{"formula": "V_O near the interface of amorphous HfO2 deposited on monolayer MoS2", "case": "layer: amorphous HfO2, distance from interface 1: 3.1 Å, bonded atoms: 3 Hf", "xc": "HSE06+D3(BJ)", "remark": "one site in one model; this method missed its lab check", "isotropic Hf-177 hyperfine coupling of the atom with the most spin (charge state +1) [MHz]": 266.5}
{"formula": "an O vacancy with added H near the interface of amorphous HfO2 on amorphous InGaZnO4", "case": "1.1 Å into the amorphous HfO2 from interface 1", "xc": "HSE", "remark": "one site in one model; the passivant doesn't stay bonded at the defect; its depth differs with its charge; this method missed its lab check", "isotropic Hf-177 hyperfine coupling of the atom with the most spin (charge state +2) [MHz]": 192.8}
{"formula": "an O vacancy near the interface of amorphous HfO2 on amorphous SiO2", "case": "5.5 Å into the amorphous HfO2 from interface 1, at a site bonded to 3 Hf", "xc": "HSE", "remark": "one site in one model; this method missed its lab check", "isotropic Hf-177 hyperfine coupling of the atom with the most spin (charge state +1) [MHz]": 287.7}
{"formula": "V_O defect in the interface region of a-HfO2 on a-InGaZn4O7", "case": "layer: amorphous HfO2, distance from interface 2: 3.1 Å, bonded atoms: 3 Hf + 1 Zn", "xc": "HSE", "remark": "one site in one model; this method missed its lab check", "isotropic Hf-177 hyperfine coupling of the atom with the most spin (charge state +1) [MHz]": 145.2}
{"formula": "oxygen vacancy with 2 incorporated hydrogen atoms near the interface of amorphous HfO2 on amorphous InGa3Zn2O8", "case": "within non-crystalline HfO2, 5.8 Å from interface no. 1", "xc": "HSE", "remark": "one site in one model; the passivant doesn't stay bonded at the defect; this method missed its lab check", "isotropic Hf-177 hyperfine coupling of the atom with the most spin (charge state +3) [MHz]": 184.6}
{"formula": "V_O near the HfO2/Si(001) interface", "case": "in a-HfO2 at a distance of 3.8 Å from interface 1, where the upper Si(001) surface meets HfO2, at a position bonded to 4 Hf", "xc": "HSE", "remark": "one site in one model; this method missed its lab check", "isotropic Hf-177 hyperfine coupling of the atom with the most spin (charge state +1) [MHz]": 46.0}
{"formula": "V_O near the interface of amorphous HfO2 deposited on monolayer WSe2", "case": "layer: amorphous HfO2, distance from interface 2: 1.5 Å, bonded atoms: 3 Hf", "xc": "HSE06+D3(BJ)", "remark": "one site in one model; this method missed its lab check", "isotropic Hf-177 hyperfine coupling of the atom with the most spin (charge state +1) [MHz]": 107.3}